DFT results

Formula	Symmetry	Case	Method	Result
LaCuO3	Ama2	(010) surface, 19.0 Å film	DFT (PBEsol)	surface energy σ 0.99 J m⁻²
PbSnO3	C2/m	-	DFT (PBEsol)	absorption edge at α = 10 μm⁻¹ 2.758 eV; power reflection coefficient at 589 nm 21.66 %; refractive index at 589 nm 2.740; extinction coefficient κ (λ = 589 nm) 0.045; refractive index at 193 nm 2.208; extinction coefficient κ (λ = 193 nm) 1.454